Computed values

Within DFT-PBEsol, Ba3PbO5 (P-43m) (remark: doubtful) is found to have a hole effective mass (harmonic mean over directions) of 1.117 m_e.

Sn2S3Se (P-1) (-3.6% biaxial strain in the (001) plane, other dimensions held) was studied in rev-vdW-DF2 (remark: doubtful: the gap is so narrow that the bands may be inverted), where its hole effective mass (harmonic mean over directions) equals 0.593 m_e.